Crystal & Symmetry & Case & Method & Remark & Ordinary RH at 295 K (H ∥ a, low-field limit, negative if electron-like) [×10⁻¹⁰ m³/C] & low-field ordinary RH (295 K, H ∥ c) [×10⁻¹⁰ m³/C] & Ordinary RH at 295 K (low-field limit, directional average, negative if electron-like) [×10⁻¹⁰ m³/C] \\
\hline
Na2Li5Sn4 & R-3m & r2SCAN structure & LAK + Boltzmann transport with a constant relaxation time & the same calculation in r2SCAN missed its lab check on Hall coefficients for a constant mean free path; so anisotropic that a polycrystal's value can lie far from the mean; numerically unsure, as it hardly conducts in one direction & -1.98 & -1.98 & -1.98 \\
CaCu5-type SrCu5 & P6/mmm & r2SCAN structure & HSE06 + Boltzmann transport with a constant relaxation time & the same calculation in r2SCAN missed its lab check on Hall coefficients for a constant mean free path; a component's sign depends on the scattering that is assumed & 0.113 & -3.06 & -0.944 \\